According to r2SCAN+rVV10 + spin-orbit coupling, free-standing 2H-MoTe2 monolayer with H at the Te site (remark: such values missed their lab check) has a (0/+) donor level above the valence band of 0.10 eV, a donor ionization energy (0/+) of 0.93 eV, a charge-state transition energy E(+1/0) on the absolute vacuum scale of -4.84 eV, an acceptor ionization energy (-/0) of 0.80 eV, a (-/0) acceptor level below the conduction band of 0.24 eV and a charge-state transition energy E(0/-1) on the absolute vacuum scale of -4.15 eV.
At the B2GP-PLYP-D3(BJ)//ωB97X-D3(BJ) level, the reaction SbO2Cl(g) + e⁻ → SbOCl⁺(g) + O(g) + 2e⁻ (remark: not checked against measurements) shows a 0 K thermochemical limit for the reaction of 12.27 eV.
According to PBEsol, (La,Y):Hf0.5Zr0.5O2, tetragonal P42/nmc, 3.12% La plus 3.12% Y cation-site substitution with compensating vacancies on 1.56% of O sites (stress-free, one quasi-random Hf15Zr15LaYO63 cell) (remark: not checked against measurements; the tetragonal cell is distorted, and is tetragonal only on average; the atoms moved further after the cell was relaxed, which leaves some stress) has a shortest cell edge in the pseudocubic setting of 5.086 Å, a median of the three pseudocubic lattice parameters of 5.093 Å and a longest pseudocubic lattice constant of 5.191 Å.
At the optB88-vdW//rev-vdW-DF2 level, the reaction (EtCp)* → cyclo[C(CHCH3)CHCHCHCH]* + H* on Al/Co-terminated CoAl(110) (remark: the same calculation in rev-vdW-DF2 missed its lab check) shows an activation energy from the adsorbed reactant of 0.34 eV.
At the LAK on r2SCAN geometries level, an O atom (bonded to 3 Ga; to 3 Ga and 1 Zn without the defect; 2.89 Å from the defect) at an O vacancy holding one H (charge +1; as H on metal; the missing O was bonded to 1 In and 2 Ga; nearest metals Zn at 2.0 Å, In at 2.3 Å, Ga at 2.7 Å, Ga at 3.1 Å and Ga at 3.4 Å) in amorphous In-Ga-Zn-O (In:Ga:Zn = 1:4:1) (remark: such values missed their lab check; a learned potential made the glass; includes a lasting rearrangement of the glass) shows a C_Q (e²qQ/h) of ¹⁷O of 4.83 MHz.
According to PBEsol ΔSCF on HSE06 geometries, an O atom (bonded to 4 Hf at 2.13 to 2.44 Å; 0.8 Å into the amorphous HfO2 from the SiO2/HfO2 interface nearest the channel's upper face) in a stack of HfO2/SiO2 on Si(001) (model 2) (remark: atoms' shifts narrowly missed their lab check; one small model of the interface; a final state kept from drawing electrons into an empty level; includes this model's interface dipole) has an O 1s BE shift (vs. mean line inside the a-SiO2 on top of the channel) of -0.96 eV, an O 1s core-level shift in the initial-state approximation, relative to the average for atoms inside the amorphous SiO2 covering the top face of the channel of 0.28 eV and a final-state term of ΔBE(O 1s) vs. avg. BE inside a-SiO2 on the channel's top side of -1.24 eV.
According to LAK on r2SCAN geometries, an O atom (bonded to 3 In and 1 Zn; to 3 In without the defect; 3.64 Å from the defect) at interstitial H (charge +1; as a hydroxyl; nearest metals Zn at 2.6 Å, In at 2.7 Å, In at 2.8 Å, Ga at 3.2 Å and Ga at 3.2 Å) in underdense amorphous InGaZnO4 of density 5.53 g/cm³ (remark: such values missed their lab check; a learned potential made the glass; includes a lasting rearrangement of the glass) has a C_Q (e²qQ/h) of ¹⁷O of 1.67 MHz.
At the ωB97M-V/C-PCM//B3LYP-D4 level, hydrolysis of the Si–N bond in the silicon nitride cluster model Si(NH2)(OH)2-NH2 by water in aqueous solution (3 further explicit waters, in pure water, associative path) (remark: this method missed its lab check) shows a ΔG(separated reactants → reactant complex) at 25 °C of 11.0 kJ/mol, a ΔG‡(TS1) vs. separated reactants (Si–O formation, 25 °C) of 62.3 kJ/mol, a ΔG for forming the first intermediate, an adduct, from the separate reactants at 25 °C of 61.6 kJ/mol, a ΔG‡(TS2, H transfer) measured from the separated reactants at 25 °C of 62.4 kJ/mol, a G(INT2, adduct) − G(separated reactants) at 25 °C of 58.5 kJ/mol and a Gibbs energy ΔG at 25 °C of the third intermediate (an adduct) referenced to infinitely separated reactants of -2.8 kJ/mol.